Computed values

rev-vdW-DF2//r²SCAN+rVV10 gives the reaction HfCp2Me2 → HfC6H8* + C5H5* + CH3* (in which further bonds part too; HfCp2Me2 = bis(cyclopentadienyl)dimethylhafnium) on clean Mo(110) (cell footprint 1.12 nm²) (remark: r2SCAN+rVV10 missed its lab check on barriers; a higher saddle may lie on the way; other bonds change too; the adsorbed molecule has a nearly broken bond; the saddle covers only part of the step) an Ea from the adsorbed state of 0.14 eV.

transition-state theory on r²SCAN+rVV10 predicts that the reaction SiH3(NSi2H6) → SiH2(NSi2H6)* + H* at a full inhibitor layer of butanethiol (bound by BuSH → C4H9S* + ½ H2; 5.6 per nm²), less one molecule per cell, on clean (100) surface of TiN (lateral cell area 1.78 nm², under 10 Pa of gas) (remark: not checked against measurements; the reference layer relaxed to a lower form; with estimated vibrations) has a log kb (base 10, backward reaction, s⁻¹) at 250 °C of 2.9 and a base-10 logarithm of the reactive sticking coefficient, 250 °C of -18.6.

transition-state theory on r²SCAN+rVV10 predicts that HfCl4 adsorbed on a full inhibitor layer of bis(dimethylamino)dimethylsilane (bound by SiMe2(NMe2)2 → SiC4H12N* + C2H6N*; 1.3 per nm²), less one molecule per cell, on bare c-TaN(100) (distorted) (cell footprint 1.54 nm²) (remark: not checked against measurements; its electronic state is in doubt; the ideal slab's distortion is peculiar to this cell; with estimated vibrations) has a log10 of the prefactor of molecular desorption in s⁻¹ at 250 °C of 18.0.

transition-state theory on rev-vdW-DF2//r²SCAN+rVV10 predicts that the reaction Ge-H* + MoOCl4 → Ge-MoOCl3* + HCl on dimerized (100) face of Si0.5Ge0.5 (2×1 reconstruction, every dimer atom singly H-terminated) (lateral cell area 1.22 nm², under 10 Pa of gas) (remark: this method missed its lab check on sticking probabilities; one random arrangement of the alloy; with estimated vibrations) has a log kb (base 10, backward reaction, s⁻¹) at 250 °C of 6.6 and a base-10 logarithm of the reactive sticking coefficient, 250 °C of -4.3.

ωB97M-V//r²SCAN+rVV10 gives the reaction O-H* + HfCpCl3 → O-Hf(C5H5)Cl2* + HCl (HfCpCl3 = trichloro(cyclopentadienyl)hafnium) at a full inhibitor layer of acetylacetone (enol) (bound by Hacac + OH* → C5H7O2* + H2O; 3.3 per nm²) on amorphous HfO2 surface with an OH density of 6.7 nm⁻² (cell footprint 1.19 nm²) (remark: not checked against measurements; a surface atom is drawn up, over an unknown barrier; one patch of a glass that a learned potential made) a ΔE_rxn (separated reactants → separated products) of 1.77 eV.

transition-state theory on rev-vdW-DF2//r²SCAN+rVV10 gives the reaction [C2H5O]* + HfCl4 → Cl* + [C2H5O]HfCl3 at a full inhibitor layer of ethanol (bound by EtOH → C2H5O* + ½ H2; 4.7 per nm²) on clean Cu(111) (lateral cell area 1.48 nm², under 10 Pa of gas) (remark: not checked against measurements; a lower path may exist; from a constrained structure, not a true saddle; the top may be a constrained point on the way into the layer; with estimated vibrations) a log₁₀ of the net reaction rate per surface site (s⁻¹) at 150 °C, side reactions ignored of -1.8, a log₁₀ of the net reaction rate per surface site (s⁻¹) at 250 °C, side reactions ignored of -1.5 and a log₁₀ of the net reaction rate per surface site (s⁻¹) at 350 °C, side reactions ignored of -1.2.

optB88-vdW//r²SCAN+rVV10 gives the reaction O-[C3H9Si]* + Ni(dmap)2 → O-Ni(dmap)* + [C3H9Si]dmap (Ni(dmap)2 = bis(1-dimethylamino-2-propoxo)nickel) at a full inhibitor layer of (dimethylamino)trimethylsilane (bound by SiMe3(NMe2) + H* → SiC3H9* + C2H7N; 2.8 per nm²), less one molecule per cell, on amorphous SiO2 surface with an OH density of 4.1 nm⁻² (cell footprint 1.45 nm²) (remark: not checked against measurements; its electronic state is in doubt; one patch of a glass that a learned potential made; the slab has a lower form) a ΔE, separated reactants → adsorbed products of 1.23 eV.

optB88-vdW//r²SCAN+rVV10 predicts that the reaction Ru(acac)2(CO)2 → C12H13O6Ru* + H* (by C-H scission; Ru(acac)2(CO)2 = bis(acetylacetonato)dicarbonylruthenium) on clean Co(0001) (cell footprint 1.47 nm²) (remark: r2SCAN+rVV10 missed its lab check on barriers; a higher saddle may lie on the way; an unconfirmed saddle) has a transition-state energy relative to the separated reactants of -1.36 eV.

r²SCAN+rVV10 gives the reaction Mo(PhEt)2 → Mo(PhEt)* + PhEt (Mo(PhEt)2 = bis(ethylbenzene)molybdenum) on wurtzite-structure (B4) CoO(0001) with 5.7 bridging OH per nm², standing in for the native oxide of cobalt (cell footprint 1.40 nm²) (remark: not checked against measurements) a ΔE, separated reactants → adsorbed products of -1.23 eV, a ΔE_rxn (separated reactants → separated products) of -0.40 eV and an energy required to desorb the gaseous product of 0.83 eV.

optB88-vdW//r²SCAN+rVV10 predicts that the reaction Mo(NMe2)3* + H2 → MoH(NMe2)2* + HNMe2 on β-Si3N4(0001) with 6.0 OH and 6.0 NH per nm², carrying the product of O-H* + Mo(NMe2)4 → O-Mo(NMe2)3* + HNMe2 (cell footprint 1.50 nm²) (remark: not checked against measurements; a bond of the adsorbed molecule is much longer than in the gas; the precursor's own reaction is doubtful; the slab has a lower form) has an Ea from the adsorbed state of 1.11 eV.

rev-vdW-DF2//r²SCAN+rVV10 predicts that MoCl5 adsorbed on a full inhibitor layer of octylphosphonic acid (bound by OctPO3H2 → PC8H18O3* + ½ H2; 5.4 per nm²), less one molecule per cell, on clean W(110) (cell footprint 1.48 nm²) (remark: not checked against measurements; includes a rearrangement of the surface; the adsorbed precursor is ionized, so this holds only at about one per cell; the reference layer relaxed to a lower form) has an adsorption energy for molecular (undissociated) adsorption, negative if favourable of -1.35 eV.

transition-state theory on optB88-vdW//r²SCAN+rVV10 predicts that the reaction [C5H7O2]* + MoCl5 → Cl* + [C5H7O2]MoCl4* at a full inhibitor layer of acetylacetone (enol) (bound by Hacac + OH* → C5H7O2* + H2O; 2.5 per nm²) on disordered RuO2 layer on Ru(0001), with 3.8 OH per nm² (a model of ruthenium's native oxide) (lateral cell area 1.57 nm², under 10 Pa of gas) (remark: not checked against measurements; from a constrained structure, not a true saddle; its electronic state is in doubt; one patch of a glass that a learned potential made; the top may be a constrained point on the way into the layer; with estimated vibrations) has a log10 of the first-order rate constant for reaction of the adsorbed species, in s⁻¹, at 400 °C of -3.0.

rev-vdW-DF2//r²SCAN+rVV10 predicts that the reaction Ru(tmm)(CO)3 → Ru(tmm)(CO)2* + CO (Ru(tmm)(CO)3 = tricarbonyl(trimethylenemethane)ruthenium) at a full inhibitor layer of aniline (bound by aniline + OH* → C6H6N* + H2O; 2.7 per nm²) on amorphous MoO3 with 4.1 OH per nm² (a model of molybdenum's native oxide) (1.46 nm² cell) (remark: not checked against measurements; a structure isn't fully relaxed; one patch of a glass that a learned potential made) has a ΔE_rxn (separated reactants → separated products) of 0.84 eV.

HSE06-D3(BJ)//r²SCAN+rVV10 predicts that H2 adsorbed on amorphous TiO2 with 4.1 OH per nm², carrying the product of O-H* + Mo(cht)(CO)3 → O-Mo(CO)3(cht·H)* (1.46 nm² cell) (remark: not checked against measurements; one patch of a glass that a learned potential made) has an adsorption energy for molecular (undissociated) adsorption, negative if favourable of -0.13 eV.

RPBE//r²SCAN+rVV10 gives the reaction 2 PC8H18O3* → P2C16H34O5* + H2O* at a full inhibitor layer of octylphosphonic acid (bound by OctPO3H2 → PC8H18O3* + ½ H2; 5.7 per nm²) on bare Ru(0001) (1.57 nm² cell) (remark: r2SCAN+rVV10 missed its lab check on layers' densities and losses; the reference surface relaxed to a lower form) an energy barrier to reaction of 1.19 eV.

transition-state theory on optB88-vdW//r²SCAN+rVV10 (no better than guessing on published processes) gives the initial uptake of MoOCl4 with no inhibitor on bare Mo(110) versus amorphous HfO2 with 6.7 F per nm² (precursor at 10 Pa) (remark: r2SCAN+rVV10 missed its lab check on sticking probabilities; first steps on ideal surfaces, not a film's selectivity; one patch of a glass that a learned potential made; the limits are for a further step that takes 1 s or no time; the slab has a lower form; this approach missed its lab check on selectivity; uptake on Mo(110) may be too high; uptake on fluorinated HfO2 may be too low) a lower limit of the decadic logarithm of the Mo(110)/fluorinated HfO2 uptake rate ratio at 400 °C of 1.1, a lower limit of the decadic logarithm of the Mo(110)/fluorinated HfO2 uptake rate ratio at 550 °C of 1.7, an upper limit of log10 of the uptake rate on Mo(110) over that on fluorinated HfO2 at 400 °C of 4.2 and an upper limit of log10 of the uptake rate on Mo(110) over that on fluorinated HfO2 at 550 °C of 6.4.

rev-vdW-DF2//r²SCAN+rVV10 gives the reaction Ru(acac)2(CO)2 → C12H13O6Ru* + H* (by C-H scission; Ru(acac)2(CO)2 = bis(acetylacetonato)dicarbonylruthenium) on clean Pt(111) (cell footprint 1.67 nm²) (remark: not checked against measurements; its electronic state is in doubt) a ΔE, separated reactants → adsorbed products of -2.48 eV.

r²SCAN+rVV10 gives the reaction Ru(tmm)(CO)3 → Ru(tmm)(CO)2* + CO (Ru(tmm)(CO)3 = tricarbonyl(trimethylenemethane)ruthenium) on Si(110) slab with one H adsorbed on each Si atom of the top layer (cell footprint 1.25 nm²) (remark: not checked against measurements) a ΔE, separated reactants → adsorbed products of 0.64 eV, a ΔE_rxn (separated reactants → separated products) of 0.77 eV and an energy required to desorb the gaseous product of 0.13 eV.

rev-vdW-DF2//r²SCAN+rVV10 predicts that the reaction Si(nPr)(OMe)3 → Si(nPr)(OMe)2* + OMe* (with one of the surface's OH pulled off it and onto the Si; Si(nPr)(OMe)3 = trimethoxy(propyl)silane) on hydroxylated monoclinic ZrO2(-111), with 4.5 bridging OH per nm² (1.33 nm² cell) (remark: not checked against measurements) has a ΔE, separated reactants → adsorbed products of -1.50 eV.

transition-state theory on optB88-vdW//r²SCAN+rVV10 (no better than guessing on published processes) gives the initial uptake of tetrakis(tert-butoxo)hafnium with no inhibitor on bare Cu(111) versus bare a-Al2O3 (precursor pressure of 10 Pa) (remark: r2SCAN+rVV10 missed its lab check on sticking probabilities; first steps on ideal surfaces, not a film's selectivity; one patch of a glass that a learned potential made; the limits are for a further step that takes 1 s or no time; this approach missed its lab check on selectivity; uptake on bare Al2O3 may be too high) a log10(r_Cu(111) / r_bare Al2O3), lower limit, at 250 °C of -4.0, a log10(r_Cu(111) / r_bare Al2O3), lower limit, at 350 °C of -6.5, an upper limit of the common logarithm of the uptake rate on Cu(111) relative to bare Al2O3 at 250 °C of -1.0 and an upper limit of the common logarithm of the uptake rate on Cu(111) relative to bare Al2O3 at 350 °C of -2.1.